Calculated properties

We ran hybrid DFT (HSE06) on an N vacancy in the near-interface region of Si3N4 on polar-face GaN (interface 1, GaN (0001) (Ga face)/amorphous Si3N4, d = 5.1 Å into the Si3N4) (remark: one site in one model; shallow levels aren't counted; includes a wider rearrangement of the stack; its rebonding leaves an atom further out short of a bond) and found that its q(EF = E_VBM), GaN is 3 e.